{"formula": "unsupported 5-cation-layer (001) slab cleaved from ferroelectric o-HfO2 (Pca21)", "case": "polar axis along c, clean surfaces, labeled by the as-cut polarization", "xc": "one-shot HSE06 on r2SCAN+rVV10 orbitals and geometries", "remark": "not checked against measurements", "energy of the parent bulk crystal relative to the bulk monoclinic (P21/c) phase [meV per cation]": 71.9}